Computed values

1. GaSb (F-43m) with C on 3.12% of the Ga sites (5.5×10²⁰ cm⁻³), periodic array of neutral dopants, at the undoped r2SCAN+rVV10 lattice: r²SCAN mean linear lattice strain if the cell were freed -0.417 %, linear lattice strain per dopant density -7.59 Å³
2. *CH3N(CH3)CH2CHN(CH3)CH3 decomposition to *CH3N(CH3)CHCH2 + *N(CH3)2 over the Ni/Si-terminated (010) facet of NiSi (lattice constants b < a < c): rev-vdW-DF2 C-N distance in the transition state (breaking bond) 2.36 Å, magnitude of the transition state's imaginary frequency (rigid slab) 219 cm-1, net Bader charge on the adsorbate in the transition state -1.08 e, zero-point correction to the forward barrier -0.15 eV
3. clean Si0.75Ge0.25(001)(2×1), band of the bend of SiH bonded to three Si (2 modes per cell) at the reacting site after the step PH3(g) → PH2* + H* (at the two atoms of one dimer (bare Si and bare Si)), 2.4 nm² supercell: r2SCAN+rVV10 (remark: not checked against measurements; the product may have lower forms) infrared intensity (per cell, field normal to the surface) 0.0 km/mol
4. amorphous In-Ga-Zn oxide (In:Ga:Zn = 1:1:4), 11 O atoms (those within 4 Å of the defect) at an O vacancy holding one H (charge -1; as H on metal; the missing O was bonded to 1 In, 1 Ga and 2 Zn; nearest metals Ga at 1.9 Å, Zn at 2.1 Å, In at 2.4 Å, Zn at 2.6 Å and In at 3.3 Å): r²SCAN (remark: not checked against measurements; a learned potential made the glass; it may ionize in a larger cell; metals trap two of the electrons, and in HSE06 such forms are almost never as stable as charge +1; without the cell's charged background, about 0.2 eV higher per unit of positive charge) mean initial-state O 1s binding-energy shift (relative to the same atoms without the defect) -0.11 eV